Simulation summary

As measured, LaMnAsO (P4/nmm) has a band gap of 1.0 eV (approximate). Calculations on ZrCuSiAs-type LaMnAsO (space group P4/nmm) with r2SCANh yield a calculated lowest direct bandgap of 1.85 eV, a ρ_calc of 6.07 g/cm³ and an energy relative to competing phases of -185 meV atom⁻¹.
With r2SCAN, we obtain for a (11-20) slab of MgAu2Ga (space group P6_3/mmc) a workfunction of 4.58 eV.
Calculations on Er5Rh2O12 (space group C2/m) with r2SCAN yield an average volume per atom of 12.7 Å3/atom.
With r2SCAN, we obtain for Zn35NbO36 (space group Cm) a net magnetic moment μ of 0.00 μ_B/atom.